First-principles data

Na2ScTiS4 (P2/m) | DFT (PBEsol) | electron spin polarization in an energy window around EF: 42.48 % | largest atomic spin magnetic moment: 0.520 μB